First-principles data

| compound | case | theory | remark | isotropic hyperfine interaction with the indium-115 nucleus [MHz] | ¹¹⁵In A-tensor principal value (smallest by absolute value) [MHz] | ¹¹⁵In hyperfine coupling tensor principal component (intermediate in magnitude) [MHz] | largest-magnitude eigenvalue of the In-115 hyperfine matrix [MHz] |
|---|---|---|---|---|---|---|---|
| low-density amorphous InGaZnO4 (5.24 g/cm³) | In atom (neighbours O at 2.09, 2.10, 2.10, 2.14 and 2.23 Å; nearest metal Zn at 2.93 Å; 3.35 Å from the defect) at interstitial H (charge 0; as H on metal; nearest metals Zn at 1.8 Å, Ga at 3.1 Å, Zn at 3.2 Å, In at 3.2 Å and In at 3.3 Å) | r²SCAN | a learned potential made the glass; this method's Ga and In couplings were 30 to 70% too small in two measured radicals; the isotropic part lacks core polarization; this form is never the stable one in HSE06 | -16.1 | -15.9 | -16.0 | -16.5 |